Computed values

Q: What does MS0 give for Mn3V2O8 in P-1?
A: The calculated bandgap energy is 0.65 eV.